W_5/ML-MoS₂ (ML = monolayer), most stable isomer not lying flat on the surface / r²SCAN+rVV10 / shortest W-W bond length in the cluster: 2.32 Å / nearest-neighbour distance to surface S: 2.26 Å / overall charge state of the cluster from Bader charge analysis: 2.15 e / sum of the Hirshfeld spin moments of the cluster atoms: 0.0 μB / E_adh, frozen free-cluster reference (positive = bound): 6.88 eV
a 4-atom W cluster on α-cristobalite SiO2(101) with 4.9 F per nm², lowest flat-lying form / r²SCAN+rVV10 / shortest W-W bond length in the cluster: 2.29 Å / nearest-neighbour distance to surface F: 2.39 Å / overall charge state of the cluster from Bader charge analysis: 0.22 e / sum of the Hirshfeld spin moments of the cluster atoms: 0.1 μB / E_adh, frozen free-cluster reference (positive = bound): 1.02 eV
W_4 supported on single-layer h-BN, minimum-energy surface-parallel geometry / r²SCAN+rVV10 (remark: the flat form isn't level) / shortest W-W bond length in the cluster: 2.31 Å / nearest-neighbour distance to surface N: 2.23 Å / overall charge state of the cluster from Bader charge analysis: 0.62 e / sum of the Hirshfeld spin moments of the cluster atoms: 0.0 μB / E_adh, frozen free-cluster reference (positive = bound): 1.72 eV
tungsten cluster (n = 4) on a bare alpha-phase MoO₃(010) substrate, most stable isomer not lying flat on the surface / r²SCAN+rVV10 (remark: an atom lies within the surface) / shortest W-W bond length in the cluster: 2.51 Å / nearest-neighbour distance to surface O: 1.83 Å / overall charge state of the cluster from Bader charge analysis: 5.73 e / sum of the Hirshfeld spin moments of the cluster atoms: 0.2 μB / E_adh, frozen free-cluster reference (positive = bound): 17.14 eV
5-atom tungsten cluster supported on clean CoSi₂(111) with Si-Co-Si trilayer termination, most stable isomer not lying flat on the surface / r²SCAN+rVV10 / shortest W-W bond length in the cluster: 2.47 Å / nearest-neighbour distance to surface Si: 2.44 Å / overall charge state of the cluster from Bader charge analysis: 1.51 e / sum of the Hirshfeld spin moments of the cluster atoms: 0.8 μB / E_adh, frozen free-cluster reference (positive = bound): 18.71 eV
Ag(111)-supported W6 cluster, minimum-energy surface-parallel geometry / r²SCAN+rVV10 / shortest W-W bond length in the cluster: 2.26 Å / nearest-neighbour distance to surface Ag: 2.77 Å / overall charge state of the cluster from Bader charge analysis: 1.01 e / sum of the Hirshfeld spin moments of the cluster atoms: 0.3 μB / E_adh, frozen free-cluster reference (positive = bound): 10.13 eV
4-atom tungsten cluster supported on bare β-Mo₂N(001), minimum-energy surface-parallel geometry / DFT (PBEsol) / shortest W-W bond length in the cluster: 2.46 Å / nearest-neighbour distance to surface N: 2.05 Å / overall charge state of the cluster from Bader charge analysis: 0.39 e / sum of the Hirshfeld spin moments of the cluster atoms: 0.0 μB / E_adh, frozen free-cluster reference (positive = bound): 13.11 eV
a 6-atom W cluster on Al(111), lowest flat-lying form / r²SCAN+rVV10 / shortest W-W bond length in the cluster: 2.51 Å / nearest-neighbour distance to surface Al: 2.53 Å / sum of the Hirshfeld spin moments of the cluster atoms: 0.9 μB / E_adh, frozen free-cluster reference (positive = bound): 17.64 eV
W_3/Si(100)-(2×1) with each dimer capped by one NH₂ and one H, all NH₂ groups lying along one side of the row, lowest-energy structure found, surface reactions included / r²SCAN+rVV10 (remark: an atom lies within the surface; it reacts with the surface, and a lower structure may well be missing) / shortest W-W bond length in the cluster: 2.40 Å / nearest-neighbour distance to surface H: 1.79 Å / sum of the Hirshfeld spin moments of the cluster atoms: 0.0 μB / E_adh, frozen free-cluster reference (positive = bound): 10.46 eV
3-atom W cluster on bare WC(0001), ending in W, minimum-energy surface-parallel geometry / r²SCAN+rVV10 / shortest W-W bond length in the cluster: 2.43 Å / nearest-neighbour distance to surface W: 2.46 Å / overall charge state of the cluster from Bader charge analysis: -0.40 e / sum of the Hirshfeld spin moments of the cluster atoms: 0.0 μB / E_adh, frozen free-cluster reference (positive = bound): 12.94 eV
a 5-atom W cluster on Mo(110), lowest heaped or upright form / r²SCAN+rVV10 / shortest W-W bond length in the cluster: 2.41 Å / nearest-neighbour distance to surface Mo: 2.51 Å / overall charge state of the cluster from Bader charge analysis: -0.21 e / sum of the Hirshfeld spin moments of the cluster atoms: 0.3 μB / E_adh, frozen free-cluster reference (positive = bound): 18.10 eV
W_6 cluster on the clean TaC(100) surface, minimum-energy surface-parallel geometry / r²SCAN+rVV10 / shortest W-W bond length in the cluster: 2.45 Å / nearest-neighbour distance to surface C: 2.00 Å / overall charge state of the cluster from Bader charge analysis: 0.84 e / sum of the Hirshfeld spin moments of the cluster atoms: 2.6 μB / E_adh, frozen free-cluster reference (positive = bound): 20.68 eV